Ni12GdB6 (Cmc21, no. 36) by r²SCAN -> boron 2p occupation number per atom 2.7, B 2p-band center vs. E_F (occupied states) -4.61 eV
CeMo3(BO3)4 (R32) by r2SCAN+U -> boron 2p occupation number per atom 1.0, occupied B 2p band center relative to the valence band maximum -6.59 eV, oxygen 2p occupation number per atom 4.9, occupied O 2p band center relative to the valence band maximum -4.97 eV
La4O4ICl3 (P4mm, no. 99) by r2SCAN+rVV10 -> iodine 5p occupation number per atom 5.3, occupied I 5p band center relative to the valence band maximum -1.14 eV, chlorine 3p occupation number per atom 5.4, occupied Cl 3p band center relative to the valence band maximum -2.30 eV
Fe2Si2O7 (P21/c) by r2SCAN+U -> iron 3d occupation number per atom 5.7, occupied Fe 3d band center relative to the valence band maximum -5.17 eV, silicon 3p occupation number per atom 0.9, occupied Si 3p band center relative to the valence band maximum -4.12 eV, oxygen 2p occupation number per atom 5.2, occupied O 2p band center relative to the valence band maximum -2.60 eV
Bi3GaZr2 (P-4m2, no. 115) by r²SCAN -> zirconium 4d occupation number per atom 3.1, Zr 4d-band center vs. E_F (occupied states) -1.75 eV, gallium 4s occupation number per atom 1.3, Ga 4s-band center vs. E_F (occupied states) -5.98 eV, gallium 4p occupation number per atom 2.2, bismuth 6s occupation number per atom 1.7
TiHf3Sc3N8 (R-3m, no. 166) by r²SCAN -> scandium 3d occupation number per atom 1.4, Sc 3d-band center vs. E_F (occupied states) -3.75 eV, hafnium 5d occupation number per atom 2.1, Hf 5d-band center vs. E_F (occupied states) -4.37 eV, titanium 3d occupation number per atom 2.2, Ti 3d-band center vs. E_F (occupied states) -3.98 eV
La4Si2O7Se3 (I41/amd, no. 141) by r²SCAN -> lanthanum 5d occupation number per atom 1.4, occupied La 5d band center relative to the valence band maximum -3.43 eV, lanthanum 4f occupation number per atom 0.2, occupied La 4f band center relative to the valence band maximum -2.35 eV, silicon 3p occupation number per atom 0.9, occupied Si 3p band center relative to the valence band maximum -5.97 eV
Zn3PdLa2 (Fmmm, no. 69) by r²SCAN -> zinc 3d occupation number per atom 9.9, Zn 3d-band center vs. E_F (occupied states) -7.39 eV
Sn4Ir2La3 (C2/m, no. 12) by r²SCAN -> tin 5s occupation number per atom 1.4, Sn 5s-band center vs. E_F (occupied states) -7.58 eV, tin 5p occupation number per atom 2.7, Sn 5p-band center vs. E_F (occupied states) -2.61 eV
W7V2 (P-3m1, no. 164) by r²SCAN -> vanadium 3d occupation number per atom 3.9, V 3d-band center vs. E_F (occupied states) -1.85 eV, tungsten 5d occupation number per atom 5.0, W 5d-band center vs. E_F (occupied states) -2.78 eV
GaRuFeTi (I-4m2, no. 119) by r²SCAN -> gallium 4s occupation number per atom 1.2, Ga 4s-band center vs. E_F (occupied states) -7.48 eV, gallium 4p occupation number per atom 2.5, Ga 4p-band center vs. E_F (occupied states) -3.48 eV
SnAuAsTe3 (P21/m, no. 11) by r2SCAN+rVV10 -> gold 5d occupation number per atom 9.7, occupied Au 5d band center relative to the valence band maximum -4.41 eV, tin 5s occupation number per atom 1.9, occupied Sn 5s band center relative to the valence band maximum -6.25 eV, tin 5p occupation number per atom 2.0, occupied Sn 5p band center relative to the valence band maximum -3.69 eV
Sn2HgMgAs4 (I-4, no. 82) by r2SCAN+rVV10 -> mercury 5d occupation number per atom 9.9, occupied Hg 5d band center relative to the valence band maximum -6.86 eV, tin 5s occupation number per atom 1.3, occupied Sn 5s band center relative to the valence band maximum -8.00 eV, tin 5p occupation number per atom 2.2, arsenic 4s occupation number per atom 1.7
Zn4Ca3Sr2 (P21/c, no. 14) by r²SCAN -> zinc 3d occupation number per atom 10, Zn 3d-band center vs. E_F (occupied states) -7.31 eV
In9Pd4Tb11 (Cmmm, no. 65) by r²SCAN -> indium 5p occupation number per atom 2.3, In 5p-band center vs. E_F (occupied states) -2.15 eV
C13H14N4O3S (P-1, no. 2) by r2SCAN+rVV10 -> nitrogen 2p occupation number per atom 3.9, occupied N 2p band center relative to the valence band maximum -4.57 eV, sulfur 3p occupation number per atom 1.7, occupied S 3p band center relative to the valence band maximum -7.09 eV